Calculated properties

r2SCAN gives cubic Nb-Mn-In compound Nb₆MnIn (space group Pm-3, cubic) a bulk modulus B_0 of 183 GPa.
HSEsol gives cubic carbon ditelluride (space group Pa-3, cubic) a theoretical bandgap of 1.75 eV.